With LDA, we obtain for a (110)-oriented slab of InSb (thickness ≈ 14 Å, As substituted for the outermost Sb) a conduction band minimum below the vacuum level of 4.39 eV.
Calculations on a (11-20)-oriented surface of Ga2NAs (R3m, rhombohedral) (t_film = 3.6 Å) with PBE yield a conduction band minimum below the vacuum level of 3.51 eV.
Calculations on a (11-20)-oriented surface of GaAlNAs (P3m1, trigonal) (t_film = 7.0 Å) with r²SCAN yield a conduction band minimum below the vacuum level of 3.77 eV.
With HSE06@PBE, we obtain for a (11-20)-oriented surface of CsICl2 (R-3m, rhombohedral) (t_film = 9.0 Å) a conduction band minimum below the vacuum level of 3.23 eV.
As measured, SnS2 (P-3m1) has an electron affinity of 4.16 eV (single crystal, 300 K, slight surface contamination, possible band bending, XPS and IPES). With HSEsol, we obtain for an ultrathin sheet of 2H-SnS2 (P-3m1, trigonal) (2-layer stack) a conduction band minimum below the vacuum level of 5.07 eV.
In experiments on SnO2 (P42/mnm), the electron affinity is 4.9 eV. With PBEsol, we obtain for a (001)-oriented surface of cubic SnO2 (Pa-3, cubic) (t_film = 10.2 Å) a conduction band minimum below the vacuum level of 6.68 eV.
Experiment gives Al2O3 (phase not stated) an electron affinity of 1 eV. With PBEsol, we obtain for a (110)-oriented surface of theta-Al2O3 (t_film = 8.6 Å) a conduction band minimum below the vacuum level of 3.44 eV.
Calculations on the (110) surface of GeSiO4 (C2221) (10.0 Å film) with PBE yield a conduction band minimum below the vacuum level of 4.26 eV.
With PBE+D3(BJ), we obtain for the (110) surface of tetragonal SiS2 (I-42d) (5.7 Å film) a conduction band minimum below the vacuum level of 4.49 eV.
Calculations on a (10-10)-oriented surface of hexagonal LiZnSb (t_film = 11.6 Å) with SCAN yield a conduction band minimum below the vacuum level of 4.01 eV.
Measurements on the (110) surface of AlSb (F-43m) find an electron affinity of 3.6 eV (single crystal, (110) face, 300 K). With PBE+D3(BJ), we obtain for a (110)-oriented surface of AlSb (t_film = 8.7 Å) a conduction band minimum below the vacuum level of 3.96 eV.
With LDA, we obtain for the (001) surface of Sc2InN3 (Immm) (14.4 Å film) a conduction band minimum below the vacuum level of 3.78 eV.